## příbramite (CuSbSe₂) (space group Pnma, #62), hole-type charge carriers
r²SCAN with spin–orbit coupling results
remark: The undoped crystal's own electrons and holes change the coefficient by 10 μV/K or more up to 10¹⁸ per cm³ at 600 K and up to 10²⁰ at 900 K, and the second set's often at heavier doping and lower temperature too. Those values, of which some even have their sign reversed, hang on the gap, and on giving electrons and holes the same relaxation time. r2SCAN usually makes a gap too narrow. HSE06 gives these bands a gap of 1.14 eV
Seebeck coefficient at 600 K (doping 1e+18 per cm³): 343 μV/K
Seebeck coefficient at 600 K (doping 1e+19 per cm³): 513 μV/K
Seebeck coefficient at 600 K (doping 1e+20 per cm³): 322 μV/K
Seebeck coefficient at 600 K (doping 1e+21 per cm³): 144 μV/K

## anti-CdCl2-type Cs₂O, hole-type charge carriers
r²SCAN with spin–orbit coupling results
Seebeck coefficient at 600 K (doping 1e+18 per cm³): 818 μV/K
Seebeck coefficient at 600 K (doping 1e+19 per cm³): 620 μV/K
Seebeck coefficient at 600 K (doping 1e+20 per cm³): 422 μV/K
Seebeck coefficient at 600 K (doping 1e+21 per cm³): 231 μV/K

## antiperovskite Ho₃AlC, conduction-band electrons
r²SCAN with spin–orbit coupling results
remark: The undoped crystal's own electrons and holes change the coefficient by 10 μV/K or more up to 10²⁰ per cm³ at 300 K, up to 10²⁰ at 600 K and up to 10²¹ at 900 K, and the second set's often at heavier doping and lower temperature too. Those values hang on the overlap, and on giving electrons and holes the same relaxation time. r2SCAN can close a real gap. In the DFT code and without spin-orbit coupling, HSE06 gives these bands no gap
Seebeck coefficient at 600 K (doping 1e+18 per cm³): -27 μV/K
Seebeck coefficient at 600 K (doping 1e+19 per cm³): -29 μV/K
Seebeck coefficient at 600 K (doping 1e+20 per cm³): -46 μV/K
Seebeck coefficient at 600 K (doping 1e+21 per cm³): -66 μV/K

## Hf₃O₃N₂ (space group Cm, #8), conduction-band electrons
r²SCAN with spin–orbit coupling results
Seebeck coefficient at 600 K (doping 1e+18 per cm³): -660 μV/K
Seebeck coefficient at 600 K (doping 1e+19 per cm³): -461 μV/K
Seebeck coefficient at 600 K (doping 1e+20 per cm³): -264 μV/K
Seebeck coefficient at 600 K (doping 1e+21 per cm³): -83 μV/K

## HgC₄N₂H₄Br₂ (space group C2/m, #12), hole-type charge carriers
r²SCAN with spin–orbit coupling results
Seebeck coefficient at 600 K (doping 1e+18 per cm³): 708 μV/K
Seebeck coefficient at 600 K (doping 1e+19 per cm³): 510 μV/K
Seebeck coefficient at 600 K (doping 1e+20 per cm³): 311 μV/K
Seebeck coefficient at 600 K (doping 1e+21 per cm³): 114 μV/K

## HgCd₅O₆ (space group C2/m, #12), conduction-band electrons
r²SCAN with spin–orbit coupling results
remark: The undoped crystal's own electrons and holes change the coefficient by 10 μV/K or more up to 10²⁰ per cm³ at 300 K, up to 10²⁰ at 600 K and up to 10²⁰ at 900 K, and the second set's often at heavier doping and lower temperature too. Those values, of which some even have their sign reversed, hang on the overlap, and on giving electrons and holes the same relaxation time. r2SCAN can close a real gap
Seebeck coefficient at 600 K (doping 1e+18 per cm³): 2 μV/K
Seebeck coefficient at 600 K (doping 1e+19 per cm³): 0 μV/K
Seebeck coefficient at 600 K (doping 1e+20 per cm³): -17 μV/K

## half-Heusler TiPtSn, conduction-band electrons
r²SCAN with spin–orbit coupling results
remark: The undoped crystal's own electrons and holes change the coefficient by 10 μV/K or more up to 10¹⁸ per cm³ at 600 K and up to 10¹⁹ at 900 K, and the second set's often at heavier doping and lower temperature too. Those values hang on the gap, and on giving electrons and holes the same relaxation time
Seebeck coefficient at 600 K (doping 1e+18 per cm³): -742 μV/K
Seebeck coefficient at 600 K (doping 1e+19 per cm³): -555 μV/K
Seebeck coefficient at 600 K (doping 1e+20 per cm³): -360 μV/K
Seebeck coefficient at 600 K (doping 1e+21 per cm³): -184 μV/K

## Ag₈SF₆ (space group R-3, #148), hole-type charge carriers
HSE06 with spin–orbit coupling results
Seebeck coefficient at 600 K (doping 1e+18 per cm³): 751 μV/K
Seebeck coefficient at 600 K (doping 1e+19 per cm³): 553 μV/K
Seebeck coefficient at 600 K (doping 1e+20 per cm³): 356 μV/K
Seebeck coefficient at 600 K (doping 1e+21 per cm³): 163 μV/K